Compound  Space group  Theory  Result
Zn5Au4Rh  #123  r2SCAN  average partial charge on rhodium by Bader partitioning -0.53 e; average partial charge on gold by Bader partitioning -0.60 e; average partial charge on zinc by Bader partitioning 0.59 e
Al2GaInS6  #15  r2SCAN  average partial charge on indium by Bader partitioning 1.45 e; average partial charge on gallium by Bader partitioning 1.35 e; average partial charge on aluminum by Bader partitioning 2.35 e; average partial charge on sulfur by Bader partitioning -1.25 e
Sc4FeCl5  #134  r2SCAN  average partial charge on iron by Bader partitioning -2.26 e; average partial charge on scandium by Bader partitioning 1.55 e; average partial charge on chlorine by Bader partitioning -0.79 e
C7H7N3O2S  #2  r2SCAN+rVV10  average partial charge on carbon by Bader partitioning 0.22 e; average partial charge on hydrogen by Bader partitioning 0.27 e; average partial charge on oxygen by Bader partitioning -0.52 e; average partial charge on nitrogen by Bader partitioning -0.77 e; average partial charge on sulfur by Bader partitioning -0.09 e
Cu2PdMgSc4  #166  r2SCAN  average partial charge on scandium by Bader partitioning 1.41 e; average partial charge on magnesium by Bader partitioning 1.09 e; average partial charge on palladium by Bader partitioning -2.12 e; average partial charge on copper by Bader partitioning -2.30 e
Mo2GaAgO8  #164  r2SCAN  average partial charge on silver by Bader partitioning 0.76 e; average partial charge on gallium by Bader partitioning 2.13 e; average partial charge on molybdenum by Bader partitioning 2.76 e; average partial charge on oxygen by Bader partitioning -1.05 e
Ru6CuP4  P-6m2  r2SCAN  average partial charge on ruthenium by Bader partitioning 0.09 e; average partial charge on copper by Bader partitioning 0.43 e; average partial charge on phosphorus by Bader partitioning -0.24 e
TiSiTe  #129  r2SCAN+rVV10  average partial charge on titanium by Bader partitioning 1.39 e; average partial charge on silicon by Bader partitioning -0.58 e; average partial charge on tellurium by Bader partitioning -0.81 e
Nd3Pt4  R-3  r2SCAN  average partial charge on neodymium by Bader partitioning 1.64 e; average partial charge on platinum by Bader partitioning -1.23 e
YSc4Hf  Amm2  r2SCAN  average partial charge on yttrium by Bader partitioning -0.08 e; average partial charge on scandium by Bader partitioning 0.71 e; average partial charge on hafnium by Bader partitioning -2.37 e
TiAu2Cs2Te4  #21  r2SCAN+rVV10  average partial charge on cesium by Bader partitioning 0.77 e; average partial charge on gold by Bader partitioning -0.36 e; average partial charge on titanium by Bader partitioning 1.48 e; average partial charge on tellurium by Bader partitioning -0.57 e
LuPrO3 perovskite  -  r2SCAN  average partial charge on praseodymium by Bader partitioning 2.17 e; average partial charge on lutetium by Bader partitioning 2.16 e; average partial charge on oxygen by Bader partitioning -1.44 e
TaLi4O5  #87  r2SCAN  average partial charge on lithium by Bader partitioning 0.90 e; average partial charge on tantalum by Bader partitioning 2.98 e; average partial charge on oxygen by Bader partitioning -1.32 e
AlZn2AgSr  #44  r2SCAN  average partial charge on strontium by Bader partitioning 1.39 e; average partial charge on silver by Bader partitioning -1.18 e; average partial charge on zinc by Bader partitioning -0.48 e; average partial charge on aluminum by Bader partitioning 0.75 e
ReRb2F6  #164  r2SCAN  average partial charge on rubidium by Bader partitioning 0.93 e; average partial charge on rhenium by Bader partitioning 2.51 e; average partial charge on fluorine by Bader partitioning -0.73 e
C17H20AlNS  P-1  r2SCAN+rVV10  average partial charge on nitrogen by Bader partitioning -1.44 e; average partial charge on hydrogen by Bader partitioning 0.02 e; average partial charge on aluminum by Bader partitioning 2.39 e; average partial charge on carbon by Bader partitioning -0.10 e; average partial charge on sulfur by Bader partitioning 0.31 e
Zr2Co2Pt  P4/mbm  r2SCAN  average partial charge on zirconium by Bader partitioning 1.59 e; average partial charge on cobalt by Bader partitioning -0.86 e; average partial charge on platinum by Bader partitioning -1.45 e
Ca3Ga2Sn2  C2/m  r2SCAN  average partial charge on calcium by Bader partitioning 1.37 e; average partial charge on gallium by Bader partitioning -0.77 e; average partial charge on tin by Bader partitioning -1.29 e
LaCuP2  P4/nmm  r2SCAN  average partial charge on lanthanum by Bader partitioning 1.62 e; average partial charge on copper by Bader partitioning 0.21 e; average partial charge on phosphorus by Bader partitioning -0.91 e
V2NiRh  P4/mmm  r2SCAN  average partial charge on vanadium by Bader partitioning 0.91 e; average partial charge on nickel by Bader partitioning -0.65 e; average partial charge on rhodium by Bader partitioning -1.16 e
Al2IrLi  #225  r2SCAN  average partial charge on lithium by Bader partitioning 0.84 e; average partial charge on iridium by Bader partitioning -4.51 e; average partial charge on aluminum by Bader partitioning 1.84 e
Ga6Ba5F2  #165  r2SCAN  average partial charge on barium by Bader partitioning 1.31 e; average partial charge on gallium by Bader partitioning -0.80 e; average partial charge on fluorine by Bader partitioning -0.89 e
RbNaCd2Cl6  C2/c  r2SCAN+rVV10  average partial charge on rubidium by Bader partitioning 0.86 e; average partial charge on sodium by Bader partitioning 0.89 e; average partial charge on cadmium by Bader partitioning 1.18 e; average partial charge on chlorine by Bader partitioning -0.69 e
Al3Au3Ca  #11  r2SCAN  average partial charge on calcium by Bader partitioning 1.45 e; average partial charge on gold by Bader partitioning -2.22 e; average partial charge on aluminum by Bader partitioning 1.73 e
Co5Ir  C2/m  r2SCAN  average partial charge on cobalt by Bader partitioning 0.16 e; average partial charge on iridium by Bader partitioning -0.78 e
Zn6NbSc2  #191  r2SCAN  average partial charge on scandium by Bader partitioning 1.50 e; average partial charge on niobium by Bader partitioning 0.84 e; average partial charge on zinc by Bader partitioning -0.64 e
Al2Mg9Sr  #141  r2SCAN  average partial charge on strontium by Bader partitioning 1.30 e; average partial charge on aluminum by Bader partitioning -4.04 e
BiAgGe2O6  #15  r2SCAN  average partial charge on silver by Bader partitioning 0.68 e; average partial charge on bismuth by Bader partitioning 2.06 e; average partial charge on germanium by Bader partitioning 2.47 e; average partial charge on oxygen by Bader partitioning -1.28 e
Ca10V3O24P3F2  #174  r2SCAN  average partial charge on calcium by Bader partitioning 1.66 e; average partial charge on vanadium by Bader partitioning 2.22 e; average partial charge on phosphorus by Bader partitioning 3.86 e; average partial charge on oxygen by Bader partitioning -1.38 e; average partial charge on fluorine by Bader partitioning -0.86 e
CrMnNi4Sn2  R-3m  r2SCAN  average partial charge on chromium by Bader partitioning 0.74 e; average partial charge on manganese by Bader partitioning 0.67 e; average partial charge on nickel by Bader partitioning -0.46 e; average partial charge on tin by Bader partitioning 0.21 e
MnAs2Te4  C2/m  r2SCAN+rVV10  average partial charge on manganese by Bader partitioning 0.97 e; average partial charge on arsenic by Bader partitioning 0.18 e; average partial charge on tellurium by Bader partitioning -0.33 e
Ba2GeAs2  #14  r2SCAN+rVV10  average partial charge on barium by Bader partitioning 1.31 e; average partial charge on germanium by Bader partitioning -0.08 e; average partial charge on arsenic by Bader partitioning -1.27 e